{"compound": "gas-phase reaction ZnH(NMe2) → ZnH + NMe2", "method": "r2SCAN-D4//PBE0-D3(BJ)", "remark": "not checked against measurements", "enthalpy of bond dissociation at 298 K [kJ mol⁻¹]": 270.5}
{"compound": "N2 adsorbed on the clean α-Al2O3(0001) surface", "system": "associative (non-dissociative) adsorption at 0.73 nm⁻²", "method": "HSE06-D3//r2SCAN+rVV10", "E_ad (negative values indicate attraction to the surface) [eV]": -0.47}
{"compound": "rock-salt ZrAs", "system": "cell and coordinates from the r²SCAN meta-GGA", "method": "HSE06 + Boltzmann transport with a constant mean free path", "remark": "the same calculation in r2SCAN missed its lab check; the lattice has imaginary phonons at 295 K in one or more functionals", "low-field Hall coefficient R_0 at T = 295 K [×10⁻¹⁰ m³/C]": -1.81}
{"compound": "H3PO4-assisted hydrolysis of the Si–O bond in the SiO2 cluster model Si(OSiH3)2Cl-OSiH3 in aqueous solution", "system": "extra explicit waters: 3, etchant: 1 M, mechanism: associative", "method": "LC-ωPBE-D3(BJ)/SMD//B3LYP-D4", "remark": "this method missed its lab check; a structure keeps a stray imaginary mode", "G(first intermediate, adduct) − G(separated reactants) at 25 °C [kJ mol⁻¹]": 42.1}
{"compound": "bare Cu(110)", "system": "etch step Cl2(g) → 2 Cl (each on 2 Cu) (Cl2 breaking its Cl-Cl bond), 1.08 nm² cell", "method": "rev-vdW-DF2//r2SCAN+rVV10", "remark": "not checked against measurements", "product energy with respect to the separated reactants [eV]": -4.39}
{"compound": "a-SiO2 terminated by OH at an areal density of 4.1 nm⁻²", "system": "band of the antisymmetric C-H stretch of CH2 bonded to two C (mixed with the antisymmetric C-H stretch of CH2 bonded to C and Si; one mode per cell) at the reacting site after the step O-H* + Si(nPr)(OMe)3 → O-Si(nPr)(OMe)2* + MeOH, slab model with a cell area of 1.5 nm²", "method": "rev-vdW-DF2", "remark": "one small patch, and a learned potential made the glass; the product may have lower forms", "d_avg of the bonds involved in the stretching mode [Å]": 1.105}
{"compound": "Al4Ca", "space_group": "I4/mmm", "system": "calcium self-interstitial (Ca_i)", "method": "RPBE + defect scattering theory", "remark": "not checked against measurements; less reliable, as a host atom has left its site", "average residual resistivity per at.% over crystal directions, dilute limit [μΩ cm per at.%]": 24.4}
{"compound": "a-InGaZnO4 at a low density of 4.75 g/cm³", "system": "Ga atom (bonded to 4 O at 1.81 to 1.92 Å), quenched structure 7, no defects", "method": "HSE06 on r2SCAN geometries", "remark": "such values missed their lab check; a learned potential made the glass", "⁷¹Ga quadrupole coupling C_Q (eQV_zz/h) [MHz]": -21.1}
{"compound": "Cu2O", "space_group": "Pn-3m", "system": "vacancy of O next to interstitial H, charge +1, D2d but nearly Td symmetry, local vibrational mode: the highest of 2, 2-fold degenerate", "method": "PBEsol at r2SCAN's lattice", "remark": "the H fills the vacancy", "harmonic frequency calculated in the 72-atom host supercell with one k-point [cm^-1]": 1280}
{"compound": "C", "space_group": "Fd-3m", "system": "As migration by the vacancy mechanism, path: the lowest for long-range travel, on C's site, paired with a vacancy of C, charge -1", "method": "r2SCAN", "remark": "depends on the cell's size; a rival form or path lies close; this method missed its lab check", "ΔP_min, lowest principal value of the transition-state elastic dipole tensor less the orientational average of the ground-state one (P > 0 for expansion) [eV]": -29.9, "intermediate principal value of the saddle-point elastic dipole tensor relative to the orientation-averaged ground state (positive = expansive) [eV]": 24.0, "largest principal value of the saddle-point elastic dipole tensor relative to the orientationally averaged ground-state dipole tensor (positive for lattice expansion) [eV]": 46.9}
{"compound": "reaction Hf(N(CH3)2)2(NH)* → Hf(N(CH3)2)(NH)* + N(CH3)2* on Hf/N-terminated HfN(100)", "method": "harmonic transition-state theory on optB88-vdW//rev-vdW-DF2", "remark": "the same calculation in rev-vdW-DF2 missed its lab check on barriers; the program warned about an electronic state", "log10(k_1/s⁻¹), forward step, T = 200 °C": -1.6, "log10(k_1/s⁻¹), forward step, T = 300 °C": 1.0, "log10(k_1/s⁻¹), forward step, T = 400 °C": 2.8, "log10 of the reverse reaction rate per site in s⁻¹ at unit coverages and 300 °C": 2.7}
{"compound": "LaNiBN", "space_group": "P4/nmm", "system": "cell and coordinates from the r²SCAN meta-GGA", "method": "r2SCAN + Boltzmann transport with a constant mean free path", "remark": "not checked against measurements", "Δρ_⊥/ρ_0 (orbital, averaged over three axes, Bλ = 100 T·nm) [%]": 1.5, "Δρ_⊥/ρ_0 (orbital, averaged over three axes, Bλ = 1000 T·nm) [%]": 35, "longitudinal orbital MR (three-axis average, field × mean free path = 100 T nm) [%]": 0.68, "longitudinal orbital MR (three-axis average, field × mean free path = 1000 T nm) [%]": 14}
{"compound": "substitutional N on the O site in amorphous In-Ga-O (In:Ga = 1:1)", "system": "at an O site originally bonded to Ga at 1.82 Å, In at 2.03 Å, Ga at 2.11 Å", "method": "r2SCAN", "remark": "a learned potential made the glass; not checked against measurements, and a related check on crystals missed; one site in one model; includes a lasting rearrangement of the glass", "(+1/−1) CTL above the VBM [eV]": 1.16}
{"compound": "gaseous GeCpCl3⁺", "system": "doublet, cation of: trichloro(cyclopentadienyl)germane", "method": "ωB97X-D3(BJ)", "net atomic charge of germanium in the Hirshfeld scheme [e]": 0.45, "sum of Hirshfeld atomic charges over the C5H5 ligand [e]": 0.72, "Hirshfeld atomic charge of each Cl [e]": -0.05, "Hirshfeld spin density on Ge": 0.01, "Hirshfeld ρ_spin(Cp)": 0.97, "unpaired spin population on each chlorine from Hirshfeld analysis": 0.00}
{"compound": "Ga2O3 (amorphous)", "system": "O atom (neighbours Ga at 1.90 Å (which has 4 O), Ga at 1.93 Å (5 O), Ga at 1.93 Å (4 O)), quenched, defect-free, sample ID 2, 1 eV broadening applied, energy calibrant: measured ZnO peak", "method": "r2SCAN with half a core hole", "remark": "not checked against measurements; a learned potential made the glass", "O K-edge XAS peak cross-section (1st of 4 peaks) [Mb]": 1.15, "σ_abs at O K-edge peak 2 of 4 [Mb]": 1.25, "O K-edge absorption cross section at the 3rd of 4 peaks [Mb]": 1.02, "O K-edge NEXAFS peak height (absolute cross section, 4th of 4 peaks) [Mb]": 0.42}
{"compound": "the gas-phase dissociation InH2(NMe3) → InH(NMe3) + H", "method": "PBE0-D3(BJ)//ωB97X-D3(BJ)", "remark": "not checked against measurements", "ΔE_diss(0 K) [eV]": 1.63}
{"compound": "Ag + Pb system (two neutral atoms in free space)", "system": "lowest state found, a positive value means Pb is the positive end of the dipole", "method": "scalar-relativistic r2SCAN", "electric dipole moment at an internuclear distance of 0.9 Å [D]": 1.52, "electric dipole moment at an internuclear distance of 1 Å [D]": -0.04, "electric dipole moment at an internuclear distance of 1.1 Å [D]": 1.77, "electric dipole moment at an internuclear distance of 1.2 Å [D]": 0.44, "electric dipole moment at an internuclear distance of 1.3 Å [D]": 0.64, "electric dipole moment at an internuclear distance of 1.4 Å [D]": 0.48}
{"compound": "CH3C(C)CH3* + O* → CH3C(C)CH2* + OH* on W(110)", "method": "rev-vdW-DF2", "remark": "not checked against measurements", "ΔE_rxn (species adsorbed separately) [eV]": 0.59}
{"compound": "gas-phase reaction HfI4 + cyclo[OSiH2OSiH2OSiH2OSiH2] → Hf(OSiH2OSiH2OSiH2OSiH2I)I3", "system": "second reactant: a molecular model of a siloxane ring of four Si; surface modeled: silica", "method": "r2SCAN-D4//ωB97X-D3(BJ)", "remark": "not checked against measurements; another of the model's groups binds in the highest saddle, which may lie too low", "singlet TS enthalpy relative to isolated reactants (T = 298 K) [kJ mol⁻¹]": 54.8}
{"compound": "gas-phase reaction Co(CO)2(NO)(N2) → Co(CO)(NO)(N2) + CO", "method": "PBE0-D3(BJ)", "remark": "this method missed its lab check; the functionals disagree widely", "enthalpy of bond dissociation at 298 K [kJ mol⁻¹]": 134.6, "reaction entropy change at 298 K, 1 bar [J/(mol K)]": 161}
{"compound": "gas-phase reaction Cu(acac)(thf) → Cu(acac) + THF", "system": "acac: acetylacetonato, thf: tetrahydrofuran", "method": "CCSD(T)//PBE0-D3(BJ)", "enthalpy of bond dissociation at 298 K [kJ mol⁻¹]": 92.7}
{"compound": "phenol adsorbed on bare C54-TiSi2(001)", "system": "associative (non-dissociative) adsorption at 0.64 nm⁻²", "method": "r2SCAN+rVV10", "remark": "the thin slab distorts; the surface is metastable, as it has a lower form", "closest bonding distance of adsorbate C to surface Ti [Å]": 2.45, "closest bonding distance of adsorbate O to surface Ti [Å]": 2.19, "closest bonding distance of adsorbate C to surface Si [Å]": 1.98, "largest change in C–C bond distance upon adsorption [Å]": 0.125, "largest adsorption-induced change in C-O bond length [Å]": 0.108, "largest adsorption-induced change in C-H bond length [Å]": 0.017}
{"compound": "gas-phase oxidative addition Ir(C2H4)Cp + HCl → IrH(C2H4)CpCl", "method": "ωB97M-V//ωB97X-D3(BJ)", "remark": "this method missed its lab check on transition metals' reaction enthalpies", "ΔH_r(T = 298 K) [kJ mol⁻¹]": -189.1, "reaction Gibbs energy Δ_rG at 100 °C and 1 bar [kJ mol⁻¹]": -132.9, "reaction Gibbs energy Δ_rG at 200 °C and 1 bar [kJ mol⁻¹]": -117.8, "reaction Gibbs energy Δ_rG at 300 °C and 1 bar [kJ mol⁻¹]": -102.6, "reaction Gibbs energy Δ_rG at 400 °C and 1 bar [kJ mol⁻¹]": -87.5}
{"compound": "gas-phase dissociative ionization e⁻ + GeMe2(CF3) → GeMe2⁺ + CF3 + 2 e⁻", "method": "B2GP-PLYP-D3(BJ)//ωB97X-D3(BJ)", "remark": "not checked against measurements", "0 K thermochemical limit for the reaction [eV]": 9.92}